Fe5B2 (Cmmm), (100)-oriented surface, 4.3 Å thick layer
functional: r²SCAN
net magnetic moment μ: 1.96 μB/atom

VH4O2ICl (Cm)
functional: DD-r²SCANH
remark: not the ground state
net magnetic moment μ: 0.33 μB/atom

Mn2ZnC, thin (11-20)-oriented layer, thickness ≈ 8 Å, indices referred to the ordered cell, Fe substituted for the outermost Mn
functional: HSE06
net magnetic moment μ: 1.32 μB/atom

FeCo4, (0001) film, about 8 Å thick ({111} on the underlying cubic axes), with Pt for the outermost Co
functional: PBEsol
net magnetic moment μ: 1.57 μB/atom